DFT results

Within r2SCAN+rVV10, Th2CBr (R-3m) is found to have a total magnetic moment per atom of 0.00 μB per atom.

ZrInCuSe2S (P-3m1) was studied in r2SCAN+rVV10, where its total magnetic moment per atom equals 0.00 μB per atom.

Within r2SCAN+rVV10, MgB4 (magnesium tetraboride) (C2/m) is found to have a total magnetic moment per atom of 0.00 μB per atom.

BaTeI (Immm) was studied in r2SCAN+rVV10, where its total magnetic moment per atom equals 0.00 μB per atom.

In2HgGeP4 (P-42m) was studied in GGA-PBEsol, where its total magnetic moment per atom equals 0.00 μB per atom.

Pt3Pa (P63/mmc) was studied in r²SCAN, where its total magnetic moment per atom equals 0.00 μB per atom.

AsO (arsenic monoxide) (P3m1) was studied in r2SCAN+rVV10, where its total magnetic moment per atom equals 0.00 μB per atom.

Within r²SCAN, NbMnCo3Te4 (Cm) is found to have a total magnetic moment per atom of 0.00 μB per atom.